compound & case & theory & remark & result \\
\hline
amorphous SiO$_{2}$ surface bearing 4.1 OH groups per nm² & reaction O-H* + HfCp(NMe2)3 → O-Hf(C5H5)(NMe2)2* + HNMe2 (HfCp(NMe2)3 = (cyclopentadienyl)tris(dimethylamido)hafnium) at a full inhibitor layer of bis(dimethylamino)dimethylsilane (bound by SiMe2(NMe2)2 + H* → SiC4H12N* + C2H7N; 2.1 per nm²), less one molecule per cell,, simulation cell cross-section 1.45 nm² & r2SCAN+rVV10 & one patch of a glass that a learned potential made; the reference layer relaxed to a lower form; the slab has a lower form & reacting H-N distance at the transition state 1.31 Å; reacting Hf-O distance at the transition state 3.59 Å; reacting O-H distance at the transition state 1.19 Å; reacting Hf-N distance at the transition state 2.15 Å \\
a-Si$_{3}$N$_{4}$ surface bearing 4.3 NH$_{2}$ groups and 4.3 NH groups per nm² & reaction N-H* + Hf(NEtMe)4 → N-Hf(NEtMe)3* + HNEtMe (Hf(NEtMe)4 = tetrakis(ethylmethylamido)hafnium) at a full inhibitor layer of acetic acid (bound by AcOH + NH2* → C2H3O2* + NH3; 4.3 per nm²), simulation cell cross-section 1.16 nm² & r2SCAN+rVV10 & one patch of a glass that a learned potential made; the slab has a lower form & reacting H-N distance at the transition state (shorter of two) 1.04 Å; reacting H-N distance at the transition state (longer of two) 2.10 Å; reacting Hf-N distance at the transition state (shorter of two) 2.22 Å; reacting Hf-N distance at the transition state (longer of two) 3.39 Å \\
bare Ru(0001) slab & reaction [C6H5N]H* + Hf(NMe2)4 → [C6H5N]Hf(NMe2)3* + HNMe2 (Hf(NMe2)4 = tetrakis(dimethylamido)hafnium) at a full inhibitor layer of aniline (bound by aniline → C6H6N* + ½ H2; 1.9 per nm²), simulation cell cross-section 1.57 nm² & r2SCAN+rVV10 & - & reacting H-N distance at the transition state (shorter of two) 1.32 Å; reacting H-N distance at the transition state (longer of two) 1.33 Å; reacting Hf-N distance at the transition state (shorter of two) 2.27 Å; reacting Hf-N distance at the transition state (longer of two) 2.39 Å \\
clean TiN(100) surface & reaction RuCp2 → C10H9Ru* + H* (by C-H scission, with the H going to the surface's N; RuCp2 = bis(cyclopentadienyl)ruthenium) at a full inhibitor layer of trimethoxy(propyl)silane (bound by Si(nPr)(OMe)3 → SiC5H13O2* + CH3O*; 1.7 per nm²), simulation cell cross-section 1.78 nm² & r2SCAN+rVV10 & - & reacting H-N distance at the transition state 1.24 Å; reacting C-H distance at the transition state 1.71 Å; reacting C-Ti distance at the transition state 2.46 Å \\